DFT results

Compound & Space group & Case & Method & Remark & Result \\
\hline
ordered Mg0.5Cd0.5Te & R3m & -3% biaxial strain in the (0001) plane, other dimensions held & PBE & - & harmonic mean of the directional hole effective masses 0.272 m_e \\
ordered Hf0.25Ti0.25Zr0.5O2 & P-42m & +3% uniaxial strain along [001] & HSE06 & - & calculated Eg 5.0 eV \\
TeO2Se & P4/mmm & on the lattice of WO2Se & SCAN & - & calculated Eg 0.0 eV \\
PbSiC2 & P-4m2 & - & r²SCAN+rVV10 & - & harmonic mean of the directional hole effective masses 0.248 m_e \\
CdPb3O4 & P4mm & - & PBE+D3(BJ) & - & V/N 19 Å3/atom \\
ScAlO3 & R32 & +2.4% uniaxial strain along [0001] & rigid-ion Morse (force field) & - & strain energy per atom 5.275 meV atom⁻¹; σ (uniaxial, tension positive) 7.040 GPa \\
C54 titanium disilicide & Fddd & -2.4% biaxial strain in the (010) plane & LDA & - & DOS(EF) 0.374 states/eV per atom \\
ordered AlP0.5As0.5 & P-4m2 & - & HSE06@PBE & - & calculated Eg (direct) 2.151 eV \\
TiCuAl4 & Cmme & - & PET-MAD-S 1.6 (machine-learned potential) & - & ΔHf -0.1 eV atom⁻¹ \\
LaYAl2O6 & R32 & +1% biaxial strain in the (0001) plane & PBE & - & V/N 11 Å3/atom \\
InGaSSe & P3m1 & +4.5% biaxial strain in the (0001) plane & PBE+D3(BJ) & - & strain energy per atom 27.09 meV atom⁻¹; avg. in-plane stress (+ = tension) 3.571 GPa \\
HfSe2 & - & sheet & PBEsol & without LO-TO splitting & highest-frequency Γ mode without LO–TO splitting 227 cm⁻¹ \\
Pd-Fe-Co-Ni compound PdFeCo3Ni3 & P4mm & - & PET-OMat-S (machine-learned potential) & - & V/N 12 Å3/atom \\
neodymium cobalt boride Nd5Co19B6 & P6/mmm & - & PBE & - & ΔHf -0.3 eV atom⁻¹ \\
ordered Zr0.5Ti0.5Si & Pmn21 & - & r²SCAN & - & lattice parameter along the a axis 3.715 Å; unit-cell parameter b 6.755 Å; c-axis lattice parameter 5.172 Å; density 4.996 g cm⁻³; average nearest-neighbor distance 2.534 Å; shortest Ti–X distance (X in the first shell) 2.582 Å \\
W-Pt compound WPt & Pmma & -3% biaxial strain in the (100) plane, other dimensions held & EAM (force field) & - & strain energy per atom 40.83 meV atom⁻¹; avg. in-plane stress (+ = tension) -14.05 GPa \\